Compound; Case; Method; Remark; Quadrupole coupling C_Q of ¹¹⁵In [MHz]
amorphous oxide of In and Zn in the atomic ratio 2:1; In atom (bonded to 6 O at 2.10 to 2.54 Å), pristine, quenched model 5; HSE06 on r2SCAN geometries; "such values missed their lab check, which had only other elements; a learned potential made the glass"; 178